First-principles data

At the PET-MAD-S 1.6 (machine-learned potential) level, monoclinic Pb<sub>5</sub>Se<sub>5</sub>S (C2/m) shows an atomic volume of 29.9 Å³ per atom.